With r²SCAN, we obtain for the C49 TiSi2(0 0 1) surface (8.9 Å film) a vacuum work function of 4.5 eV. Experiment gives TiSi2 (Fddd) a work function of 4 eV (approximate mid-value of reported values).

With vdW-DF-cx, we obtain for the Co2PdNi2(1 1 0) surface [I4mm] (5.3 Å film) a vacuum work function of 4.8 eV.